Calculated properties

Formula	Symmetry	System	Method	Remark	Result
ordered Zr₀.₅Ti₀.₅Si₂	C2/m	+1.6% biaxial strain parallel to (100), zero out-of-plane strain	PBEsol	-	⟨d_NN⟩ 2.543 angstrom; shortest Si–neighbor distance in the first coordination shell 2.371 angstrom; maximum first-shell Si–neighbour separation r_max 2.894 angstrom
BaNa₂S₂	P3̄m1	-	PBEsol	-	formation energy per atom -1.50 eV/atom
Fe5Co3Ni2	P4/mmm	-	r2SCAN	-	magnetization M 2.12 μB/atom
rhombohedral Sb	R3̄m	-	PBE+D3(BJ)	doubtful: the k-mesh, or the interpolation on it, may be too coarse	density of states within about 0.4 eV of the Fermi energy 0.197 states/eV per atom